Calculated properties

At the rVV10 level, SrMgIrGa [R3m, rhombohedral] shows an E_f of -0.4 eV atom⁻¹.
At the DFT-LDA level, CoPdGe4 [R-3m, rhombohedral] (-1% biaxial strain in the (0001) plane) shows a density of states within about 0.2 eV of the Fermi energy of 0.381 states/eV per atom.
At the HSE level, MgCd2ZnTe4 [R3m] shows a computed energy gap of 1.8 eV.
According to PET-OMat-S (machine-learned potential), SnSi7 [Pmm2, orthorhombic] (at 0.5 GPa) has an average κL at room temperature of 38.14 W/mK and an orientation-averaged phonon thermal conductivity at room temperature for isotopically pure material of 40.96 W/mK.